DFT results

crystal & case & method & remark & result \\
\hline
substitutional Hf at the Si site 2.1 Å below the Ru/Si-terminated CsCl-type RuSi(110) surface & - & rev-vdW-DF2 & - & signed vertical distance of Hf above the clean slab's top atoms -2.07 angstrom; Hf off-centering distance 0.04 angstrom; shortest Hf–Ru distance 2.57 angstrom; shortest Hf–Si distance 2.92 angstrom; Bader net atomic charge Q(Hf) 1.46 e; maximum displacement of the host atoms 0.18 angstrom \\
Si-terminated Mo3Si(110) with one Mo atom 2.4 Å below the surface replaced by Hf & - & rev-vdW-DF2 & - & signed vertical distance of Hf above the clean slab's top atoms -2.34 angstrom; Hf off-centering distance 0.05 angstrom; shortest Hf–Mo distance 2.54 angstrom; shortest Hf–Si distance 2.61 angstrom; Bader net atomic charge Q(Hf) 1.09 e; maximum displacement of the host atoms 0.13 angstrom \\
Hf_Ru defect 4.6 Å below the Ru(10-10) surface & - & rev-vdW-DF2 & - & signed vertical distance of Hf above the clean slab's top atoms -4.56 angstrom; Hf off-centering distance 0.03 angstrom; shortest Hf–Ru distance 2.71 angstrom; Bader net atomic charge Q(Hf) 1.41 e; maximum displacement of the host atoms 0.09 angstrom \\
substitutional Hf atom in the top layer of Mo(110) & - & rev-vdW-DF2 & - & signed vertical distance of Hf above the clean slab's top atoms 0.26 angstrom; Hf off-centering distance 0.26 angstrom; shortest Hf–Mo distance 2.82 angstrom; Bader net atomic charge Q(Hf) 0.90 e; maximum displacement of the host atoms 0.09 angstrom \\
Si-terminated IrSi(011) with one Ir atom 0.6 Å below the surface replaced by Hf & c > a > b cell setting, Hf does not stay on the site when relaxed & rev-vdW-DF2 & - & signed vertical distance of Hf above the clean slab's top atoms 0.22 angstrom; Hf off-centering distance 0.85 angstrom; shortest Hf–Ir distance 2.61 angstrom; shortest Hf–Si distance 2.66 angstrom; Bader net atomic charge Q(Hf) 1.46 e; maximum displacement of the host atoms 0.28 angstrom \\
Hf_Ir defect 2.2 Å below the Ir(111) surface & - & rev-vdW-DF2 & - & signed vertical distance of Hf above the clean slab's top atoms -2.09 angstrom; Hf off-centering distance 0.09 angstrom; shortest Hf–Ir distance 2.70 angstrom; Bader net atomic charge Q(Hf) 1.67 e; maximum displacement of the host atoms 0.09 angstrom \\
Hf substituting for one Si atom in the outermost atomic layer of Si-terminated CoSi2(111) & - & rev-vdW-DF2 & - & signed vertical distance of Hf above the clean slab's top atoms 0.37 angstrom; Hf off-centering distance 0.37 angstrom; shortest Hf–Co distance 2.44 angstrom; shortest Hf–Si distance 2.84 angstrom; Bader net atomic charge Q(Hf) 1.26 e; maximum displacement of the host atoms 0.02 angstrom \\
one hafnium atom incorporated on the aluminum sublattice of IrAl at 4.4 Å below the Al/Ir-terminated (110) face & - & rev-vdW-DF2 & - & signed vertical distance of Hf above the clean slab's top atoms -4.32 angstrom; Hf off-centering distance 0.07 angstrom; shortest Hf–Ir distance 2.63 angstrom; shortest Hf–Al distance 2.99 angstrom; Bader net atomic charge Q(Hf) 1.62 e; maximum displacement of the host atoms 0.15 angstrom \\
Al-terminated Al3Ti(110) with one Ti atom 4.0 Å below the surface replaced by Hf & - & rev-vdW-DF2 & run without spin, though it may be magnetic & signed vertical distance of Hf above the clean slab's top atoms -3.98 angstrom; Hf off-centering distance 0.04 angstrom; shortest Hf–Al distance 2.76 angstrom; Bader net atomic charge Q(Hf) 0.58 e; maximum displacement of the host atoms 0.11 angstrom \\
Hf in place of one Rh atom in the top plane of the Rh(100) surface & - & rev-vdW-DF2 & - & signed vertical distance of Hf above the clean slab's top atoms 0.21 angstrom; Hf off-centering distance 0.21 angstrom; shortest Hf–Rh distance 2.73 angstrom; Bader net atomic charge Q(Hf) 1.46 e; maximum displacement of the host atoms 0.03 angstrom \\
Hf in place of one Ti atom 1.3 Å below the Al-terminated γ-TiAl(110) surface & indices of the four-atom cell & rev-vdW-DF2 & - & signed vertical distance of Hf above the clean slab's top atoms -1.20 angstrom; Hf off-centering distance 0.11 angstrom; shortest Hf–Ti distance 2.84 angstrom; shortest Hf–Al distance 2.85 angstrom; Bader net atomic charge Q(Hf) 0.40 e; maximum displacement of the host atoms 0.11 angstrom \\
Hf in place of one Si atom in the top plane of the Si-terminated NbSi2(10-12) surface & - & rev-vdW-DF2 & - & signed vertical distance of Hf above the clean slab's top atoms 0.38 angstrom; Hf off-centering distance 0.59 angstrom; shortest Hf–Si distance 2.63 angstrom; shortest Hf–Nb distance 2.74 angstrom; Bader net atomic charge Q(Hf) 0.72 e; maximum displacement of the host atoms 0.15 angstrom \\
Hf in place of one Si atom 0.6 Å below the Ni-terminated δ-Ni2Si(100) surface & axes b < a < c & rev-vdW-DF2 & - & signed vertical distance of Hf above the clean slab's top atoms -0.77 angstrom; Hf off-centering distance 0.27 angstrom; shortest Hf–Ni distance 2.48 angstrom; Bader net atomic charge Q(Hf) 1.35 e; maximum displacement of the host atoms 0.67 angstrom \\